DFT results

Crystal  Symmetry  Theory  Remark  Mixing energy relative to HfZrS₄ and TiZrS₄ in the C2/c structure [meV/atom]
ordered Hf₀.₂₅Ti₀.₂₅Zr₀.₅S₂  C2  DFT-LDA  doubtful: it includes the strain energy of another functional's geometry  4.565